| Crystal | Space group | System | Functional | Remark | Result |
|---|---|---|---|---|---|
| 4H-SiC | P63mc | S on C's site next to a vacancy of Si, 4H polytype, charge -1, spin 1/2, on the hexagonal site of C and the quasi-cubic site of Si, about C1 symmetry, nucleus: C with 4 Si at 1.88 to 1.90 Å, 2.9 Å from the atom with the most spin | DD-PBE0 on HSE06 geometries | - | carbon-13 contact hyperfine coupling 17.7 MHz; ¹³C anisotropic hyperfine parameter b (A∥ = a + 2b) 4.37 MHz; local spin population from Voronoi analysis 0.040 electrons |
| diamond (carbon) | - | complex of oxygen on a lattice site and aluminum on a lattice site, charge 0, spin 1/2, about Cs symmetry, nucleus: C with 4 C at 1.53 to 1.55 Å, 2.32 Å from the atom with the most spin, mean of 2 alike | r²SCAN on HSE06 geometries | in a test radical the isotropic part was over 25% off the all-electron value | carbon-13 contact hyperfine coupling 45.9 MHz; ¹³C anisotropic hyperfine parameter b (A∥ = a + 2b) 5.19 MHz |